Computed values

formula; space group; theory; bulk resistivity at room temperature [μΩ·cm]
Al₆AuBa; P4/mmm, #123; r²SCAN; 16.4
scandium disilicide; Cmcm, #63; r²SCAN; 16.9